First-principles data

rev-vdW-DF2 gives an ordered monolayer of the phosphonic acid C11H26NO3P (R-PO(OH)2 → RPO3H* + H*, R = 11-aminoundecyl, H* on a surface anion) on bare (0001) surface of α-Al2O3 (grafting density 2.56 molecules/nm², 1 per simulation cell) (remark: this kind of calculation missed its lab check; protons moved, so the layer isn't quite the equation's product; includes a rearrangement of the surface) a molecular layer thickness, taken as the vertical distance from the uncoated surface's top atom to the layer's top atom, H not counted of 10.4 Å.
r2SCAN+rVV10 with HSE06 band edges predicts that N on Se's site in orthorhombic Sb2Se3 (Pnma) (on the 4c site with 3 Sb neighbours at a mean 2.87 Å) (remark: this method missed its lab check) has a (+/−) defect level above the top of the valence band of 0.33 eV and a (+/−) defect level below the bottom of the conduction band of 1.09 eV.
DFT-HSE06 predicts that an O vacancy near the interface of orthorhombic Hf0.5Zr0.5O2(100) on amorphous Al2O3 (0.1 Å into the amorphous Al2O3 from interface 2, at a site bonded to 2 Al + 1 Hf + 1 Zr) (remark: one site in one model) has a net magnetic moment (spin only) in charge state 0 of 0.00 μ_B and a d_min(Al-Hf) across the vacancy, q = 0 of 2.94 Å.
ωB97M-V/SMD//B3LYP-D4 predicts that TS2 of aqueous Si-N scission by H2F3⁻ (silicon nitride modeled as the cluster Si(NH2)F2-NHSiH3) (3 further explicit waters, etchant at 1 mol/L, associative path; at this point: 3 H transfers) has a Si(central)–N(leaving) Wiberg index of 0.73, an intrinsic atomic orbital (IAO) charge on the Si center of 1.91 e and a q_IAO(leaving N) of -1.18 e.
r2SCAN+rVV10 predicts that a parallel bilayer of CdI2-type ZnCl2 on GaS with its upper layer shifted 7/12 of the cell's long diagonal from AbbA AbC stacking (bottom-up site labels, anion sites upper case, layers lattice-matched by strain, AbbA BcA located at 1/3) (remark: not checked against measurements) has an energy measured from the AbbA BcA stacking sequence of 7.00 meV per unit cell, a van der Waals gap (distance between facing atomic planes) of 3.208 Å and an electrostatic potential difference (vacuum above minus vacuum below) of 72.7 mV.
DD-PBE0 on HSE06 geometries gives the aluminum-aluminum pair (Al_Si–Al_Si) in HfSiO4 (hafnium(IV) silicate) (#141) (charge -1, spin 1/2, about Cs symmetry, nucleus: Al with 4 O at 1.72 to 1.73 Å, part of the defect, 3.29 Å from the atom with the most spin) (remark: this charge is never the stable one) a ²⁷Al quadrupolar coupling constant of -9.74 MHz and a local spin population from Voronoi analysis of -0.001 electrons.
DD-PBE0 on HSE06 geometries gives Cd on Ti's site in tetragonal SrTiO3 (I4/mcm) (charge -1, spin 1/2, about C1 symmetry, nucleus: Sr with 11 O at 2.45 to 2.96 Å, 2.81 Å from the atom with the most spin) (remark: this charge is never the stable one; some of the distortion may be the host's own) a ⁸⁷Sr QCC (eQV_zz/h) of -32.5 MHz and a local spin population from Voronoi analysis of -0.004 electrons.
DFT-r2SCAN gives Mo diffusion along the Σ3(111)[1-10] symmetric tilt GB in bcc W (remark: this method missed its lab check) a vacancy-mediated migration barrier of substitutional Mo on W sites along [1-10], as an Mo–vacancy pair of 0.91 eV, a vacancy-mediated migration barrier of substitutional Mo on W sites along [11-2], as an Mo–vacancy pair of 0.91 eV, an Em^[1-10] (Mo interstitial/interstitialcy) of 1.56 eV and an Em^[11-2] (Mo interstitial/interstitialcy) of 1.56 eV.
(RPA+rSE)@PBEsol//r2SCAN+rVV10 predicts that the reaction H(surface) + HF(g) → F(surface) + H2(g) on Ge(100)(2×1)-H (one H atop each dimer atom) with 3.1 F per nm² substituted for H (1.28 nm² supercell) (remark: r2SCAN+rVV10 missed its lab check on metals) has an integral reaction energy at this coverage, averaged from zero coverage of -0.56 eV.
harmonic transition-state theory on RPBE//rev-vdW-DF2 predicts that the decomposition of Si3H8* to SiH3SiH2* + SiH3* on Si-terminated NbSi2(10-12) with an overlayer of 13.7 Si atoms nm⁻² (supercell area of 1.53 nm²) (remark: the layer has a lower arrangement that the search missed) has a log₁₀(k_−1/s⁻¹), reverse step, per site with θ = 1 for each reacting adsorbate, T = 300 °C of -7.0 and a common logarithm of the reaction probability per molecule striking the surface from the gas at 300 °C of -17.2.
HISS predicts that osmium substituting for titanium in rutile (titanium(IV) oxide) (M_tot = 2 μ_B at q = +2, M_tot = 3 μ_B at q = +1) (remark: depends on the cell's size) has a generalised configuration coordinate offset ΔQ between the +2 and +1 charge states of 1.73 amu^½ Å and a largest single-atom relaxation between charge states +2 and +1 of 0.09 Å.
DFT-r2SCAN predicts that O_i near the SiO2/Al0.25Ga0.75N interfaces (polar faces of Al0.25Ga0.75N) (5.7 Å into the amorphous SiO2 from interface 2, the N face, (000-1), of Al0.25Ga0.75N against SiO2, bonded to 1 O + 1 Si at charge +1, bonded to 1 Ga + 1 Si at charge -2) (remark: one site in one model; shallow levels aren't counted; includes a wider rearrangement of the stack; the defect moves or rebonds away from this site; its depth differs with its charge) has a lowest-energy charge state with the Fermi level at the Al0.25Ga0.75N valence band edge of 0.00 e and an equilibrium charge state with EF at the conduction band edge of Al0.25Ga0.75N of -2 e.
HISS predicts that the NV center (N_C–V_C) in C (carbon) (#227) (M_tot = 1 μ_B at q = 0, M_tot = 2 μ_B at q = -1) (remark: may be a broken-symmetry spin state; this method missed its lab check) has a (0/−) defect level above the top of the valence band of 3.10 eV and a (0/−) defect level below the bottom of the conduction band of 2.92 eV.
LAK on r2SCAN geometries predicts that an In atom (bonded to 6 O and 1 H; to 6 O without the defect; 2.02 Å from the defect) at an O vacancy with one H 3.2 Å away (charge -1; as H on metal; the missing O was bonded to 1 In and 2 Ga; the metals nearest to the vacant site are In at 1.7 Å, Ga at 1.7 Å, Ga at 2.2 Å, Ga at 2.6 Å and Ga at 3.5 Å) in amorphous ternary oxide containing indium and gallium in a mole ratio of 1 to 1 (remark: such values missed their lab check, which had only other elements; a learned potential made the glass; metals trap two of the electrons, and in HSE06 such forms are almost never as stable as charge +1; includes a lasting rearrangement of the glass) has a quadrupole coupling constant C_Q of ¹¹⁵In of -90 MHz.
r2SCAN with a full core hole predicts that an O atom (neighbours Zn at 1.93 Å (which has 5 O), In at 2.06 Å (6 O), In at 2.07 Å (5 O)) in a-In–Ga–Zn–O with cation ratio In:Ga:Zn = 4:2:3 (defect-free, melt-quenched sample 5, broadened by 1 eV, energy scale aligned to the experimental peak of ZnO) (remark: not checked against measurements; a learned potential made the glass) has an O K-edge absorption intensity at the top of peak 1 of 3 (as a cross section) of 0.90 Mb, an oxygen K-edge photoabsorption cross section at peak 2 of 3 of 0.91 Mb and an O K-edge XANES peak cross-section (peak 3 of 3) of 0.74 Mb.
r2SCAN+rVV10 predicts that an isolated slab with 10 metal-atom layers built from bulk ferroelectric Pca21 HfO2 in the (111) orientation (P along c, 1 F⁻ adsorbed on the P+ surface and 1 F substituting for O on the P− surface per 45 Å²) (remark: not checked against measurements) has an interlayer relaxation between cation layers 7 and 8 relative to the bulk (numbered from the positive polar surface) of 0.0 %, an interlayer relaxation between cation layers 8 and 9 relative to the bulk (numbered from the positive polar surface) of 0.2 % and an interlayer relaxation between cation layers 9 and 10 relative to the bulk (numbered from the positive polar surface) of -0.4 %.